DFT results

With DFT-LDA, we obtain for the scandium carbide Sc3C2 (space group P-3m1) a formation energy of -0.51 eV per atom.

Calculations on BiSb3P4S4 (space group P1) with MACE-MPA-0+D3(BJ) (machine-learned potential) yield a formation energy of -0.08 eV per atom.

With PET-OMat-S (machine-learned potential), we obtain for PbGe4S2Se3 (space group R3m) a formation energy of -0.27 eV per atom.

Calculations on intermetallic RuCd2 (space group P4/mmm) with MACE-MPA-0 (machine-learned potential) yield a formation energy of 0.27 eV per atom.